Computed values

| compound | symmetry | functional | result |
|---|---|---|---|
| La<sub>2</sub>AgF<sub>8</sub> | #12 | DFT (r2SCAN) | 46 component of the elastic stiffness tensor in Voigt notation 1.9 GPa |
| HgPtO<sub>2</sub> | #166 | DFT (r2SCAN) | maximum ρλ over the transport axes 59.8 ×10⁻¹⁶ Ω m² |
| La<sub>2</sub>MgS<sub>3</sub> | #164 | DFT (r2SCAN) | NN Mg–S separation 2.69 Å; NN La–S separation 2.86 Å |
| FeTh<sub>2</sub>Se<sub>5</sub> | #15 | DFT (r2SCAN) | 44 component of the elastic stiffness tensor in Voigt notation 37.3 GPa; 55 component of the elastic stiffness tensor in Voigt notation 42.9 GPa; 66 component of the elastic stiffness tensor in Voigt notation 28.5 GPa; 15 component of the elastic stiffness tensor in Voigt notation 3.3 GPa; 25 component of the elastic stiffness tensor in Voigt notation 0.1 GPa; 35 component of the elastic stiffness tensor in Voigt notation -1.3 GPa |
| Cs2LiLaF6 | Fm-3m | DFT (r2SCAN) | DOS effective mass m<sub>d</sub>* of the conduction band 46 m_e; 300 K effective density of conduction-band states N<sub>C</sub> 7.8e+21 per cm³; energy separation to the next conduction band 0.20 eV; hole eff. mass 7.6 m_e; hole DOS mass m<sub>dh</sub> 23 m_e; VB effective density of states at room temperature 2.7e+21 per cm³ |
| CdICl | #11 | r2SCAN+rVV10 | m<sub>e</sub>* at 3° from a 0.31 m_e; electron effective mass along the b axis 0.32 m_e; electron effective mass at 3° from c* 0.39 m_e |
| Pt<sub>2</sub>AgIn | #65 | DFT (r2SCAN) | N(E<sub>F</sub>) 0.29 per eV per atom |
| Mg2TaIr3 | Cmmm | DFT (r2SCAN) | NN Ta–Ir separation 2.64 Å; NN Mg–Ir separation 2.70 Å |
| Sc<sub>3</sub>Ru<sub>4</sub>Al | #47 | DFT (r2SCAN) | mean Sc Bader volume 9.7 Å3; mean Ru Bader volume 22.0 Å3; mean Al Bader volume 7.1 Å3 |
| K<sub>2</sub>Na<sub>3</sub>AuO<sub>4</sub> | #12 | hybrid DFT (HSE06) | calculated band-gap energy 3.28 eV |
| Ba4AgCuO6 | Cmcm | DFT (r2SCAN) | DOS effective mass m<sub>d</sub>* of the conduction band 6.3 m_e; 300 K effective density of conduction-band states N<sub>C</sub> 3.9e+20 per cm³; energy separation to the next conduction band 0.00 eV; hole eff. mass 1.6 m_e; hole DOS mass m<sub>dh</sub> 2.3 m_e; VB effective density of states at room temperature 8.7e+19 per cm³ |
| Ni<sub>5</sub>Pt<sub>6</sub>Ge | #71 | DFT (r2SCAN) | absolute value of the spin moment μ<sub>S</sub> at the Pt site (SOC included) 0.27 Bohr magnetons; total spin magnetization with SOC 5.74 μB per formula unit |